amorphous InGaZnO4 (cooled at 270 K/ps), O atom (bonded to 1 In and 3 Ga; to 1 In and 2 Ga without the defect; 3.15 Å from the defect) at an O vacancy (charge +2; the missing O was bonded to 1 In, 2 Ga and 1 Zn; nearest metals Ga at 2.1 Å, In at 2.2 Å, Ga at 2.3 Å, Zn at 2.4 Å and Ga at 3.6 Å) | LAK on r2SCAN geometries (remark: such values missed their lab check; a learned potential made the glass; the sign means little, as η is near 1) | quadrupole coupling C_Q of ¹⁷O -2.43 MHz